Calculations on the reaction Sc(CH3CH(CH2)CH3)Br2* → ScBr2* + CH3CH(CH2)CH3* on Al/Sc-terminated Al3Sc(111) with harmonic transition-state theory on rev-vdW-DF2 (remark: this method missed its lab check on barriers) yield a log10 of the forward rate constant in s⁻¹ (200 °C) of 8.4, a log10 of the forward rate constant in s⁻¹ (300 °C) of 9.1, a log10 of the forward rate constant in s⁻¹ (400 °C) of 9.5 and a log10 of the backward rate constant in s⁻¹ (300 °C, per site at unit coverages) of 10.8. Calculations on the reaction MoO2Cl2 → MoO2Cl2* (in which the surface's O-Si bond parts) at a full inhibitor layer of aniline (bound by aniline → C6H6N* + H*; 1.4 per nm²) on dehydrated amorphous SiO2 with 1.4 free OH groups per nm² and strained, exposed Si atoms (1.45 nm² cell) with HSE06-D3(BJ)//r2SCAN+rVV10 (remark: not checked against measurements; one patch of a glass that a learned potential made; the slab has a lower form) yield a transition-state energy (relative to the separated reactants) of 0.02 eV, an activation barrier (from the adsorbed state) of 0.84 eV and a reaction energy (from the separated reactants to the adsorbed products) of -1.21 eV. Calculations on Ti(OiPr)4 adsorbed on bare Ru(0001) (coverage 0.63 per nm², intact) with r2SCAN+rVV10 yield a shortest bond from adsorbate O to surface Ru of 2.14 Å, a shortest bond from adsorbate H to surface Ru of 2.05 Å, a largest change in Ti-O bond length on adsorption of 0.087 Å, a largest change in C-H bond length on adsorption of 0.025 Å and a largest change in C-O bond length on adsorption of 0.024 Å. With HSE06 + one-dimensional multiphonon theory, we obtain for silicon-site palladium in zinc-blende SiGe (an ordered alloy, net spin 0 μB at charge 0 and 1 μB at charge -1) (remark: the same atoms are lower as another defect; the spin is unsure; from an extrapolated curve; such values missed their lab check badly, and real capture can be far faster) a direct multiphonon capture cross-section at 300 K (electron capture at charge 0) of 3e-18 cm², a direct multiphonon capture cross-section at 150 K (electron capture at charge 0) of 9.4e-20 cm², a direct multiphonon capture cross-section at 450 K (electron capture at charge 0) of 1.3e-17 cm², a direct multiphonon capture coefficient at 300 K (electron capture at charge 0) of 6.1e-11 cm³/s and an activation energy of the capture cross-section near 300 K (electron capture at charge 0) of 0.11 eV. Calculations on gaseous SiF3(hfac) (name: trifluoro(hexafluoroacetylacetonato)silane) with binary-encounter-Bethe (BEB) theory on Hartree-Fock orbitals with an ωB97M-V threshold (remark: not checked against measurements) yield a peak total electron-impact ionization cross section of 18.8 Å² and an electron energy at the peak of the ionization cross section of 118 eV. Calculations on cleavage fracture on (111) planes in Al1 Rh1 (space group Pm-3m, #221) (cut between atomic planes 0.86 Å apart, with Al outermost on one side and Rh on the other) with PBEsol on rescaled r2SCAN geometries (remark: not checked against measurements) yield a relaxed work of separation (both faces together, in the 1×1 cell) of 5.05 J/m², a rigid work of separation (both faces together, unrelaxed) of 5.40 J/m² and a peak traction (in rigid separation, estimated at r2SCAN's peak opening) of 30.4 GPa. Calculations on polar orthorhombic (Pca21) HfO2 with Gd on 12.5% of the cation sites, Ti on 6.25% of the cation sites and compensating vacancies on 3.12% of the O sites (stress-free, one quasi-random Hf26Gd4Ti2O62 cell) with r2SCAN+rVV10 (remark: the polar phase is strongly distorted) yield a volume per cation site of 33.68 Å³ and a mean polar displacement of the anions from their fluorite sites of 0.215 Å. Calculations on the vapor-phase elimination of atomic Cl from AlHFCl to give AlHF with PBE0-D3(BJ)//ωB97X-D3(BJ) (remark: not checked against measurements) yield a bond dissociation energy at 0 K of 4.95 eV. With harmonic transition-state theory on RPBE//rev-vdW-DF2, we obtain for the formation of CHC* and an adsorbed hydrogen atom from C2H2* on silicon-terminated C49-type TiSi2(021) (Miller indices for a < c < b) a log10 of the forward rate constant in s⁻¹ (200 °C) of 7.7, a log10 of the forward rate constant in s⁻¹ (300 °C) of 8.7, a log10 of the forward rate constant in s⁻¹ (400 °C) of 9.4, a log10 of the backward rate constant in s⁻¹ (300 °C, per site at unit coverages) of 9.5 and a log10 of the reaction probability per collision from the gas (300 °C) of 0.0. Calculations on the complex formed by a hydrogen interstitial and nitrogen-site carbon in beta-Si3N4 (charge -1, spin 1/2, on the N site with 3 Si at a mean 1.74 Å, about Cs symmetry, nucleus: Si with 4 N at 1.71 to 1.73 Å, 3.11 Å from the atom with the most spin, mean of 2 alike) with DD-PBE0 on HSE06 geometries (remark: this charge is never the stable one) yield a net spin on the atom (in its Voronoi cell) of 0.023 electrons. Calculations on CHC adlayer on the Al-terminated θ-CuAl2(001) surface (1.46 nm² cell) with rev-vdW-DF2 (remark: not checked against measurements; the surface itself rearranges; lies above a mixture of thinner and denser layers in rev-vdW-DF2; may be far too high, as forms that rebuild the surface were set aside; the thin slab's top layer has slid) yield a mean formation energy per adsorbate (6.8 per nm², against CH4(g) and H2(g)) of 3.47 eV. With scalar-relativistic r2SCAN, we obtain for a single gas-phase pair of neutral Ca and Te atoms (lowest electronic state found) a highest occupied orbital energy (2 Å apart) of -4.09 eV, a highest occupied orbital energy (2.2 Å apart) of -4.41 eV and a highest occupied orbital energy (2.4 Å apart) of -4.42 eV. With r2SCAN+rVV10, we obtain for a freestanding anatase (I41/amd) TiO2 (100) slab with 8 cation layers (2×1 cell, with 4 HF taken up on each face per 72 Å² cell) (remark: not checked against measurements) a mean bond length of F bound to 1 cation (at the surface) of 1.80 Å, a mean Bader charge of F bound to 1 cation (at the surface) of -0.65 e, a mean bond length of F bound to 2 cations (at the surface) of 2.01 Å, a mean Bader charge of F bound to 2 cations (at the surface) of -0.73 e, a mean bond length of O bound to 2 cations (at the surface) of 1.83 Å and a mean Bader charge of O bound to 2 cations (at the surface) of -1.04 e. Calculations on the complex formed by a hydrogen interstitial and hafnium-site aluminum in monoclinic HfO2 (space group P21/c, #14) (in its lowest form at each charge) with DD-r2SCAN (remark: not checked against measurements) yield a lowest principal value of the elastic dipole (positive if it expands the crystal) (charge -2, Fermi level at the valence band top) of -13.9 eV, a middle principal value of the elastic dipole (positive if it expands the crystal) (charge -2, Fermi level at the valence band top) of 0.8 eV and a highest principal value of the elastic dipole (positive if it expands the crystal) (charge -2, Fermi level at the valence band top) of 5.2 eV. Calculations on an O atom (bonded to 3 In and 1 Zn at 1.95 to 2.26 Å) in amorphous In-Zn-O with In:Zn = 1:2 (defect-free, quenched sample 1) with r²SCAN (remark: such values missed their lab check; a learned potential made the glass) yield a quadrupole coupling C_Q of ¹⁷O of 2.43 MHz and a field-gradient asymmetry η of 0.58. Calculations on a PKA on the Si sublattice of Si (space group Fd-3m, #227) (bonded to 4 Si, 144-atom cell at 0 K, kicked along [-1 -0.48 0.9], 16° from pointing at a bonded neighbour, on a line that passes 0.7 Å from the Si atom 2.3 Å ahead) with r2SCAN molecular dynamics (remark: not checked against measurements; may be too low, as the damage wasn't relaxed) yield a threshold displacement energy (for any lasting damage) of 13.7 eV and a threshold displacement energy (for a Frenkel pair, not necessarily of the struck atom) of 13.7 eV. With transition-state theory on HSE06-D3(BJ)//r2SCAN+rVV10, we obtain for the reaction SiMe3(NMe2) → SiC4H12N* + CH3* (SiMe3(NMe2) = (dimethylamino)trimethylsilane) on bare amorphous Al2O3 (1.11 nm² cell, gas at 10 Pa) (remark: r2SCAN+rVV10 missed its lab check on sticking probabilities; one patch of a glass that a learned potential made; with estimated vibrations) a log10 of the net rate per site in s⁻¹, ignoring competing reactions (150 °C) of 1.3, a log10 of the net rate per site in s⁻¹, ignoring competing reactions (250 °C) of 3.4, a log10 of the net rate per site in s⁻¹, ignoring competing reactions (350 °C) of 4.1 and a log10 of the net rate per site in s⁻¹, ignoring competing reactions (450 °C) of 3.5. Calculations on the aqueous conversion of [WO3(H2SiO4)]²⁻ (distorted trigonal bipyramidal, singlet, ligand bound by 2 O, protonated at O ×2) to [WO3(H3SiO4)(OH)]²⁻ (trigonal bipyramidal, singlet, ligand bound by 1 O, protonated at O ×3) (balanced by liquid water; ligand, in any protonation state: silicate) with PBE0-D3(BJ)/SMD//B3LYP-D4 with no outer waters (remark: not checked against measurements) yield a standard Gibbs energy change at 25 °C of 5.8 kJ/mol. Calculations on phenol adsorbed on bare CoSi2(111), ending in a Si-Co-Si trilayer (coverage 0.91 per nm², intact) with vdW-DF2 yield a shortest bond from adsorbate C to surface Si of 2.13 Å. Calculations on the polar Pca2₁ phase of ZrO2 with 12.5 cat.% Ta and N on 6.25% of anion sites (stress-free, one quasi-random Zr28Ta4O60N4 cell, uniform polarization reversal with the polar and spacer layers swapping roles) with LDA (remark: not checked against measurements) yield an energy of the reversed state relative to the start, with the dopants left in place of 36.4 meV per formula unit and a spontaneous polarization (half the charge switched along c) of 59.1 μC/cm². Calculations on an In atom (bonded to 6 O at 2.05 to 2.27 Å) in amorphous In-Ga-Zn oxide (In:Ga:Zn = 2:3:1) (defect-free, quenched sample 2) with HSE06 on r2SCAN geometries (remark: such values missed their lab check, which had only other elements; a learned potential made the glass) yield a quadrupole coupling C_Q of ¹¹⁵In of 230 MHz. Calculations on the CrO3F2²⁻ ion in water solution (trigonal bipyramidal, singlet) with ωB97M-V/SMD//B3LYP-D4 with no outer waters yield a HOMO energy of -10.060 eV, a LUMO energy (may be a diffuse state) of -0.353 eV, a continuum solvation energy of -907.8 kJ/mol and a dipole moment (about the center of mass) of 0.03 D. With r²SCAN, we obtain for an O atom (bonded to 2 Ga and 1 Zn; 3.02 Å from the defect) at an O vacancy (charge 0; the missing O was bonded to 3 Ga; nearest metals Ga at 1.6 Å, Ga at 1.7 Å, Ga at 2.4 Å, Ga at 2.8 Å and Ga at 3.2 Å) in amorphous InGaZnO_x (In/Ga/Zn molar ratio 1/4/1) (remark: such values missed their lab check; a learned potential made the glass) a quadrupole coupling C_Q of ¹⁷O of 5.32 MHz and a field-gradient asymmetry η of 0.18. Calculations on the gas-phase reaction AlMe3(CO) → AlMe3 + CO with PBE0-D3(BJ) yield a Al-C distance to the leaving ligand in the reactant of 2.212 Å, a total Wiberg-Mayer bond order to the leaving ligand of 0.47, a relaxed force constant of the bond that breaks of 42 N/m, a Bader charge on the leaving ligand in the reactant of -0.06 e and an electronic dissociation energy to unrelaxed fragments of 47 kJ/mol.